Simulation summary

PBEsol run on diamond-cubic Ge (Fd-3m), interstitial Si, charge +2 (remark: from a small supercell, whose images affect the defect strongly) finished: Si-Ge bond length (4 nearest Ge atoms) = 2.59 Å, silicon–germanium separation for the 5th to 10th closest neighbouring germanium atoms = 2.90 Å